Computed values

MgCdSn2SbAs3 in Cm was studied in PET-OMat-S (machine-learned potential), where its lowest optical phonon frequency at Γ (imaginary shown as negative) equals 46.03 cm^-1.
Within HSE06, SrBeSbH in P3m1 (-3% uniaxial strain along [0001]) is found to have a lowest optical phonon frequency at Γ (imaginary shown as negative) of 128.6 cm^-1.
Within MACE-MPA-0 (machine-learned potential), ordered Mg0.6Zn0.4O in C2/m (+1.5% equibiaxial strain in (010), other strain components zero) is found to have a lowest optical phonon frequency at Γ (imaginary shown as negative) of 121.1 cm^-1.
Within r²SCAN, AlGaNP in P1 is found to have a lowest optical phonon frequency at Γ (imaginary shown as negative) of 113.3 cm^-1.
Within MACE-MPA-0 (machine-learned potential), Au1 Ba2 Cu1 O4 in P4/mmm is found to have a lowest optical phonon frequency at Γ (imaginary shown as negative) of 56.86 cm^-1.
zinc-blende GaSb in F-43m (+1.2% shear strain between [001] and [110]) was studied in r²SCAN, where its lowest optical phonon frequency at Γ (imaginary shown as negative) equals 221.6 cm^-1.
Within rVV10, Se4 Sn2 Te2 Zr1 in P3m1 ((0001) plane strained biaxially by -0.75%) is found to have a lowest optical phonon frequency at Γ (imaginary shown as negative) of 15.05 cm^-1.
Au2 Ca1 Si2 in I4/mmm (at the lattice parameters of CaAu2Ge2) was studied in r²SCAN (remark: doubtful), where its lowest optical phonon frequency at Γ (imaginary shown as negative) equals 20.67 cm^-1.
C1 Ga1 Y3 in Pm-3m was studied in HSE06 (remark: doubtful: differences from other cells or methods may come from unequal k-meshes, smearings or other settings), where its lowest optical phonon frequency at Γ (imaginary shown as negative) equals 93.60 cm^-1.
Within SevenNet-l3i5 (machine-learned potential), Al3 Cu1 Ru2 in Cmmm is found to have a lowest optical phonon frequency at Γ (imaginary shown as negative) of 116.9 cm^-1.
Within PET-OMat-S (machine-learned potential), Ni5 P1 Ti1 in P4/mmm is found to have a lowest optical phonon frequency at Γ (imaginary shown as negative) of 149.8 cm^-1.
Ca2 In1 N4 P1 in Pmn21 was studied in PBEsol, where its lowest optical phonon frequency at Γ (imaginary shown as negative) equals 76.97 cm^-1.